First-principles data

transition-state theory on optB88-vdW//r2SCAN+rVV10 (no better than guessing on published processes) run on pristine Mo(110) compared to a-SiO2 with a surface OH density of 4.1 per nm², initial uptake of triethylaluminium after the inhibitor aniline (100 Pa; a layer with a one-molecule gap in each cell wherever it stays), precursor gas at 10 Pa (remark: r2SCAN+rVV10 missed its lab check on sticking probabilities; first steps on ideal surfaces, not a film's selectivity; one patch of a glass that a learned potential made; the slab has a lower form; this approach missed its lab check on selectivity; uptake on Mo(110) may be too high) finished: log10 of the relative uptake rate on Mo(110) versus SiO2 at 150 °C = 0.0